First-principles data

Task: estimate the PBEsol result for ordered Sn0.25Si0.75C (P-43m) (at p = 12 GPa).
Answer: volume 11.0 Å³/atom